Calculated properties

Formula, Symmetry, Functional, Remark, Result
P2Se3 (diphosphorus triselenide), "P-3m1, No. 164", r2SCAN+D3(BJ), doubtful: the gap is so narrow that the bands may be inverted, harmonic mean of the directional hole effective masses 0.327 m0
CdMg2O3, "P-3m1, No. 164", HSE06+BSE, -, real part of the complex refractive index at 589 nm with excitonic effects 2.066